DFT results

SnSi3CGe3 in Pmm2, -2.4% biaxial strain in the (001) plane by rSCAN → theoretical VBM–CBM gap 0.00 eV
In2NP in Pmn21 by DFT (PBE) → theoretical VBM–CBM gap 0.00 eV
2H-copper gallium oxide by HSEsol → theoretical VBM–CBM gap 2.62 eV; vs experiment: CuGaO2 (phase not stated): optical gap 3.6 eV (direct absorption edge, at F and L points)
Hf3S2Se3Te in P3m1, (0001) in-plane biaxial strain of +1.2% by PBE+D3(BJ) → theoretical VBM–CBM gap 0.00 eV